Q: What does r2SCAN+rVV10 give for La$_{2}$Tc$_{2}$Cl (P6$_{3}$/mmc)?
A: The 3p orbital population per Cl atom (occupied states) is 5.4 and the E$_{F}$-referenced center of mass of the occupied Cl 3p partial DOS is -6.48 eV.

Q: What does r²SCAN give for TaWRh6 (P4/mmm)?
A: The 5d orbital population per Ta atom (occupied states) is 3.7, the E$_{F}$-referenced center of mass of the occupied Ta 5d partial DOS is -3.58 eV, the 5d orbital population per W atom (occupied states) is 4.7, the E$_{F}$-referenced center of mass of the occupied W 5d partial DOS is -3.76 eV, the 4d orbital population per Rh atom (occupied states) is 8.2 and the E$_{F}$-referenced center of mass of the occupied Rh 4d partial DOS is -3.33 eV.

Task: estimate the r2SCAN+U result for NiSnTeO$_{6}$ (P$\bar{3}$1c).
Answer: 3d orbital population per Ni atom (occupied states) 8.2, occupied Ni 3d band center relative to the valence band maximum -2.61 eV, 5s orbital population per Sn atom (occupied states) 0.6, occupied Sn 5s band center relative to the valence band maximum -6.54 eV, 5p orbital population per Sn atom (occupied states) 0.9 and occupied Sn 5p band center relative to the valence band maximum -4.11 eV

Q: What does r²SCAN give for Er$_{5}$Ir$_{4}$Si$_{10}$ (P4/mbm)?
A: The 5d orbital population per Er atom (occupied states) is 2.3, the E$_{F}$-referenced center of mass of the occupied Er 5d partial DOS is -3.16 eV, the 5d orbital population per Ir atom (occupied states) is 8.1, the E$_{F}$-referenced center of mass of the occupied Ir 5d partial DOS is -3.67 eV, the 3p orbital population per Si atom (occupied states) is 2.8 and the E$_{F}$-referenced center of mass of the occupied Si 3p partial DOS is -3.64 eV.

Task: estimate the r²SCAN result for YZn11Al (C2/m).
Answer: 4d orbital population per Y atom (occupied states) 3.1, E$_{F}$-referenced center of mass of the occupied Y 4d partial DOS -2.32 eV, 3d orbital population per Zn atom (occupied states) 10, E$_{F}$-referenced center of mass of the occupied Zn 3d partial DOS -7.97 eV, 3p orbital population per Al atom (occupied states) 3.5 and E$_{F}$-referenced center of mass of the occupied Al 3p partial DOS -4.27 eV

Q: What does r²SCAN give for CaNi$_{4}$Zn (F$\bar{4}$3m)?
A: The 3d orbital population per Ni atom (occupied states) is 9.0, the E$_{F}$-referenced center of mass of the occupied Ni 3d partial DOS is -1.76 eV, the 3d orbital population per Zn atom (occupied states) is 10 and the E$_{F}$-referenced center of mass of the occupied Zn 3d partial DOS is -7.20 eV.

Task: estimate the r2SCAN+rVV10 result for CsNpTe$_{2}$ (P6$_{3}$/mmc).
Answer: 5p orbital population per Cs atom (occupied states) 6.0, occupied Cs 5p band center relative to the valence band maximum -9.39 eV, 6d orbital population per Np atom (occupied states) 1.9, 5f orbital population per Np atom (occupied states) 4.2, occupied Np 5f band center relative to the valence band maximum -0.86 eV and 5s orbital population per Te atom (occupied states) 1.7

Task: estimate the r²SCAN result for Ca2PdPt3Sn4 (P-4m2).
Answer: 5p orbital population per Sn atom (occupied states) 2.9 and E$_{F}$-referenced center of mass of the occupied Sn 5p partial DOS -3.37 eV